First-principles data

* Ni3PdO4 in R-3m: r2SCAN+U E_form -0.96 eV atom⁻¹
* NaAlS2 in Pmc21: HSEsol E_form -1.32 eV atom⁻¹
* VCr2Si6 in Immm: GGA-PBE K0 187 GPa
* Sr3InAs3 in Pnma: r2SCAN+rVV10 calculated VBM–CBM gap 0.88 eV